{"compound": "monoclinic HfO2", "space_group": "P21/c", "system": "Al on Hf's site next to La on Hf's site, charge -1, spin 1/2, about C1 symmetry, nucleus: Hf with 7 O at 2.02 to 2.32 Å, 2.13 Å from the atom with the most spin", "method": "PBEsol on HSE06 geometries", "remark": "this charge is never the stable one", "spin-up minus spin-down electron count in the atom's Voronoi cell [electrons]": -0.011}
{"compound": "diamond cubic silicon", "system": "selenium substitutional next to the nickel interstitial, charge +1, spin 1/2, about Cs symmetry, nucleus: Si with 4 Si at 2.35 to 2.36 Å, 5.8 Å from the atom with the most spin, mean of 2 alike", "method": "HSE", "remark": "probably depends on the cell's size", "spin-up minus spin-down electron count in the atom's Voronoi cell [electrons]": 0.007, "s-projected spin magnetization within the atom's PAW sphere [electrons]": 0.002, "spin-up minus spin-down p occupation in the atom's PAW sphere [electrons]": 0.001}
{"compound": "4H-silicon carbide", "system": "silicon-site magnesium next to silicon-site vanadium, 4H polytype, charge 0, spin 1/2, on the hexagonal site of Si and the quasi-cubic site of Si, about C1 symmetry, nucleus: Si with 4 C at 1.85 to 1.89 Å, 1.85 Å from the atom with the most spin, the higher in isotropic coupling's size of 2 such", "method": "r²SCAN on HSE06 geometries", "spin-up minus spin-down electron count in the atom's Voronoi cell [electrons]": 0.003}
{"compound": "HZO (HfZrO4)", "space_group": "Pc", "system": "hafnium-site gallium next to oxygen-site nitrogen, polar orthorhombic phase, Hf and Zr in alternate (001) planes, charge +3, spin 1/2, on the O site with 1 Hf and 2 Zr at a mean 2.11 Å, about C1 symmetry, nucleus: Hf with 7 O at 2.09 to 2.27 Å, 2.98 Å from the atom with the most spin", "method": "r²SCAN on HSE06 geometries", "spin-up minus spin-down electron count in the atom's Voronoi cell [electrons]": 0.007}